| Formula | Symmetry | Case | Method | Remark | Result |
|---|---|---|---|---|---|
| rhombohedral BaTiO3 | R3m | interstitial Ar | DD-RSH-CAM | the carriers may be the host's own; a lower state may be missing; the guest may have taken a host atom's site; this method missed its lab check | lowest stable charge 0.00 e |
| amorphous In-Ga-Zn-O (In:Ga:Zn = 1:2:1) | - | In atom (neighbours O at 2.12, 2.15, 2.21, 2.22, 2.27 and 2.27 Å; nearest metal Ga at 2.99 Å; 4.83 Å from the defect) at an O vacancy (charge +1; the missing O was bonded to 2 Ga and 1 Zn; nearest metals Ga at 1.6 Å, Zn at 2.6 Å, Ga at 2.7 Å, Ga at 2.9 Å and Ga at 3.1 Å) | LAK on r2SCAN geometries | a learned potential made the glass; this form is never the stable one in HSE06 | net s spin on the atom (in its PAW sphere) 0.002 electrons; net p spin on the atom (in its PAW sphere) 0.001 electrons; net d spin on the atom (in its PAW sphere) 0.001 electrons |
| amorphous In-Ga-Zn-O (In:Ga:Zn = 2:2:1) | - | O atom (bonded to 1 In and 2 Ga; 3.14 Å from the defect) at interstitial H (charge -1; as H on metal; nearest metals In at 1.7 Å, In at 3.1 Å, In at 3.2 Å, Ga at 3.4 Å and Ga at 3.5 Å) | LAK on r2SCAN geometries | such values missed their lab check; a learned potential made the glass; usually not the lowest form at this charge; includes a lasting rearrangement of the glass | quadrupole coupling C_Q of ¹⁷O 5.29 MHz |
| monoclinic ZrO2(-111), hydroxylated (4.5 bridging OH per nm²) | - | reaction BuSH → SBu* + H* (by S-H scission; BuSH = butanethiol), 1.33 nm² surface unit cell | rev-vdW-DF2//r2SCAN+rVV10 | r2SCAN+rVV10 missed its lab check on barriers | transition-state energy (relative to the separated reactants) -0.82 eV |
| EtI adsorbed on bare Co(0001) | - | coverage 1.19 per nm², reacted: split into C2H5 (on Co) and I (on Co), 1 I-C bond opened | r2SCAN+rVV10 | this method missed its lab check; other products may be lower | reactive adsorption energy from the gas (negative if exothermic) -2.75 eV |
| gas-phase reaction Ti(NMe2)4(thf) → Ti(NMe2)4 + THF | - | thf: tetrahydrofuran | PBE0-D3(BJ) | not checked against measurements; a ligand is only loosely held | bond dissociation enthalpy at 298 K 20.4 kJ/mol; reaction entropy at 298 K and 1 bar 163 J/(mol K) |
| the reaction CH3C(CH2)CH3* → CH3C(CH)CH3* + H* on Cu(111) | - | - | RPBE//rev-vdW-DF2 | the reactant is unbound in this method, so this means little | activation barrier from the adsorbed reactant 1.69 eV |
| amorphous Ta2O5 between TiN(001) electrodes with 5.2 more O per nm² | - | O atom (bonded to 2 Ta at 1.92 to 2.08 Å and 1 Ti at 2.59 Å; 2.4 Å into the amorphous Ta2O5 from the electrode's outer plane) in a stack | r2SCAN meta-GGA | one small model of the interface | Bader charge of O (ground state) -1.27 e; gain of electrons on the atom with a core hole (in the bands within about 1 eV of the Fermi level) 0.00 |
| gaseous InMe(nPr) | - | name: methyl(propyl)indium | ωB97M-V//ωB97X-D3(BJ) | - | change in the cation's energy on relaxing from the neutral's geometry -1.05 eV; change in the anion's energy on relaxing from the neutral's geometry -0.39 eV |
| gas-phase ion-pair formation e⁻ + Ga(NMe2) → Ga⁺ + NMe2⁻ + e⁻ | - | - | ωB97M-V//ωB97X-D3(BJ) | not checked against measurements | thermochemical threshold energy at 0 K 8.51 eV |
| freestanding monolayer 2H-MoS2 with NH at the S site | - | - | r2SCAN+rVV10 | not checked against measurements | formation energy when neutral (from N2 gas, H2 gas and α-S) 0.08 eV |
| (0001)-oriented LaF3 surface | - | ligand transfer F* + Sn(acac)2 → acac* + SnF(acac), which hands acac to a top La atom (originally bonded to 9 F), surface unit cell of 1.33 nm² | HSE06-D3(BJ)//r2SCAN+rVV10 | not checked against measurements; the ligand ends on another atom | reaction energy (from the separated reactants to the separated products) -0.38 eV; desorption energy of the gaseous product 0.94 eV |
| dehydrated a-SiO2 (strained, exposed Si sites, 1.4 free OH nm⁻²) | - | C atom (in C7H5CoO2; bonded to O and Co) of reacted CoCp(CO)2 (inserted into a surface Si-O bond), θ = 0.69 nm⁻² | r2SCAN ΔSCF on r2SCAN+rVV10 geometries | not checked against measurements; one small patch, and a learned potential made the glass; the surface is metastable, as it has a lower form; other products may be lower; less sure, as electrons probably drifted into a level that the hole pulls down | core-level C 1s binding-energy shift (relative to C bonded to O and Co in gaseous CoCp(CO)2) 0.53 eV; final-state (screening) part of the C 1s shift (relative to C bonded to O and Co in gaseous CoCp(CO)2) -0.79 eV |
| gaseous SeBr⁻ | - | singlet, anion of: selenium monobromide | ωB97X-D3(BJ) | - | Hirshfeld charge on the Se atom -0.66 e; Hirshfeld charge on the Br atom -0.34 e |
| OH-terminated amorphous HfO2 (6.7 OH nm⁻²) | - | (cyclopentadienyl)tris(dimethylamido)hafnium adsorbed on a full inhibitor layer of trimethoxy(propyl)silane (bound by Si(nPr)(OMe)3 + H* → SiC5H13O2* + CH4O; 2.5 per nm²), 1.19 nm² surface unit cell | HSE06-D3(BJ)//r2SCAN+rVV10 | not checked against measurements; one patch of a glass that a learned potential made | molecular adsorption energy (negative if bound) -0.73 eV |
| tetragonal (P42/nmc) HfO2 with Sc on 6.25% of the cation sites and compensating vacancies on 1.56% of the O sites | - | clamped to the polar phase's (111) plane at -2% biaxial strain, in its own lowest orientation, one quasi-random Hf30Sc2O63 cell | DFT-LDA | not checked against measurements | shortest edge of the pseudocubic cell 5.007 Å; middle edge of the pseudocubic cell 5.012 Å; longest edge of the pseudocubic cell 5.108 Å |
| surface reaction CHCHC(a) → CHCC(a) + H(a) on the N termination of ε-TaN(10-11) | - | - | rev-vdW-DF2 | this method missed its lab check; a much lower path may exist | activation barrier from the adsorbed reactant 1.71 eV |
| CH3* → CH2* + H* on CH3-precovered Ir(111) (7.8 CH3/nm²) | - | 1.03 nm² surface supercell | harmonic transition-state theory on optB88-vdW//rev-vdW-DF2 | the same calculation in rev-vdW-DF2 missed its lab check on clean surfaces' barriers; the layer rearranges into a higher form than its reference, and a lower one may exist; an adsorbed state may be short-lived | log10 of the backward rate constant in s⁻¹ (300 °C, per site at unit coverages) 10.6 |
| iron–ruthenium neutral-atom pair in isolation | - | lowest electronic state identified | scalar-relativistic r2SCAN | - | highest occupied orbital energy (0.25 Å apart) -2.06 eV; highest occupied orbital energy (0.3 Å apart) -4.41 eV; highest occupied orbital energy (0.35 Å apart) -3.98 eV; highest occupied orbital energy (0.4 Å apart) -3.80 eV; highest occupied orbital energy (0.45 Å apart) -4.16 eV; highest occupied orbital energy (0.5 Å apart) -4.18 eV |
| nitrogen substituting for oxygen in amorphous indium gallium oxide with In:Ga = 3:1 | - | in place of an O atom that was bonded to two Ga (1.89, 1.98 Å) and two In (2.15, 2.45 Å) | HSE06 (relaxed in HSE06) | a learned potential made the glass; not checked against measurements, and a related check on crystals missed; one site in one model | reaction energy of filling the O vacancy (negative if favourable) (from ½N2, charge 0 when empty and -1 when filled, Fermi level at the conduction band minimum) 0.06 eV; reaction energy of filling the O vacancy (negative if favourable) (from ½N2, charge +2 when empty and -1 when filled, Fermi level at the conduction band minimum) 1.65 eV |
| AlAs | F-43m, cubic | γ-line for a rigid shift of 1/2[1-10] on the (111) plane, slip between the widely spaced atomic planes (shuffle) | HSE06 on r2SCAN geometries | not checked against measurements | unstable stacking fault energy (relaxed only along the normal) 1240 mJ/m² |
| amorphous Si4O5N2 | - | reaction Si-N + NH3 → Si-NH2 + H-N of one molecule with one Si-N bond, at one 1.71 Å bond picked as typical, with the attacked Si bonded to 1 O and 3 N, and the leaving N to 3 Si at angles of 113° and 119° to the bond | r2SCAN on r2SCAN+rVV10 geometries | not checked against measurements; a learned potential made the glass; other bonds change too | energy of the molecule beside the bond before it reacts (relative to the free gas and the empty glass) -0.27 eV |
| OH-terminated amorphous Al2O3 (7.2 OH nm⁻²) | - | reaction C3H9Si* + H2 → C3H10Si + H* at a full inhibitor layer of chlorotrimethylsilane (bound by SiMe3Cl + H* → SiC3H9* + HCl; 2.7 per nm²), 10 Pa gas pressure, 1.11 nm² cell | transition-state theory on HSE06-D3(BJ)//r2SCAN+rVV10 | r2SCAN+rVV10 missed its lab check on layers' densities and losses; one patch of a glass that a learned potential made; the slab has a lower form; with estimated vibrations | log10 of the net rate per site in s⁻¹, ignoring competing reactions (150 °C) -24.9; log10 of the net rate per site in s⁻¹, ignoring competing reactions (250 °C) -19.6; log10 of the net rate per site in s⁻¹, ignoring competing reactions (350 °C) -16.1; log10 of the net rate per site in s⁻¹, ignoring competing reactions (450 °C) -13.5 |
| HCl-covered rutile TiO2(110) (2.6 HCl/nm², initially bare) | - | surface unit cell of 1.15 nm² | r2SCAN+rVV10 | sensitive to the slab's thickness | mean Bader charge before the modification (surface Ti bonded to 1 Cl of the added atoms) 2.33 e; mean Bader charge after the modification (surface Ti bonded to 1 Cl of the added atoms) 2.32 e; mean length of the intact back bonds to O before the modification (surface Ti bonded to 1 Cl of the added atoms) 1.911 Å; mean length of the intact back bonds to O after the modification (surface Ti bonded to 1 Cl of the added atoms) 1.987 Å |
| GaN | - | point defect Br_N, +2 charge state, excluding phonon scattering by free carriers, isotropic average | HSE06 (partly with r2SCAN force constants) + T-matrix and Boltzmann transport | the same calculation in r2SCAN missed its lab check on dopants that give free carriers; the defect's scattering is probably a little low | threshold defect concentration (lowering the lattice thermal conductivity at 300 K by 10%) 3.9e+18 cm⁻³; threshold defect concentration (lowering the lattice thermal conductivity at 300 K by 50%) 6.2e+19 cm⁻³ |
| amorphous indium gallium zinc oxide (In:Ga:Zn = 3:1:1 in atomic ratio) with interstitial hydrogen | - | averaged over O sites with 1 In + 2 Zn neighbours | r2SCAN meta-GGA | a learned potential made the glass; not checked against measurements | energy relative to the average O site (charge +1) -0.40 eV |
| the reaction Ti(cyclo[CCHCHCHCH])(N(CH3)2)3* → Ti(N(CH3)2)3* + cyclo[CCHCHCHCH]* on Si-terminated TiSi(210) (axes b < c < a) | - | - | optB88-vdW//rev-vdW-DF2 | the same calculation in rev-vdW-DF2 missed its lab check | activation barrier from the adsorbed reactant 0.95 eV |
| gas-phase DI channel e⁻ + BH2(OH2) → 2e⁻ + BH(OH2)⁺ + H | - | - | ωB97M-V//ωB97X-D3(BJ) | not checked against measurements; the neutral has a lower form | thermochemical threshold energy at 0 K 10.39 eV |
| aqueous reaction HF + H9FN6Si4 (SMILES F[Si]12N[SiH]3N[SiH](N[SiH](N3)N1)N2) → H10F2N6Si4 (SMILES N[SiH]1N[SiH]2N[SiH](N1)N[Si](F)(F)N2) | - | 1 molar in pure water, molecules treated as undissociated, explicit solvent omitted | DLPNO-CCSD(T)/CBS//B3LYP-D4 plus ωB97M-V/SMD solvation | checked against only a few measurements; the continuum hydrates HF too weakly | Gibbs energy of reaction at 25 °C -135.7 kJ/mol |
| H-covered 4H-SiC(000-1) with bilayer steps, apart from the reacting sites | - | reaction N2(g) → N2* (addition to dangling bonds; one N atom bonds to each site) at an atom of a step's edge and the lower terrace's nearest (bare Si and bare C), surface cell area 2.62 nm² | r2SCAN+rVV10 | - | N-Si distance at the transition state (a bond that the reaction forms) 2.64 Å; N-C distance at the transition state (a bond that the reaction forms) 3.24 Å; lower bound on the transition state's imaginary frequency 111 cm-1 |
| SiH3F* → SiH2F* + H* on the Si-terminated (10-11) surface of hexagonal MoSi2 | - | - | harmonic transition-state theory on rev-vdW-DF2 | this method missed its lab check on barriers; the surface itself rearranges; a pose with a barely broken bond is lower; the saddle is mainly another motion than the bond's breaking | log10 of the backward rate constant in s⁻¹ (300 °C, per site at unit coverages) 3.5 |
| the gas-phase reaction IrCp(CO)(NCMe) → IrCp(NCMe) + CO | - | NCMe: acetonitrile | PBE0-D3(BJ) | - | Ir-C distance to the leaving ligand in the reactant 1.819 Å; total Wiberg-Mayer bond order to the leaving ligand 1.28; relaxed force constant of the bond that breaks 468 N/m; Bader charge on the leaving ligand in the reactant -0.27 e; electronic dissociation energy to unrelaxed fragments 322 kJ/mol |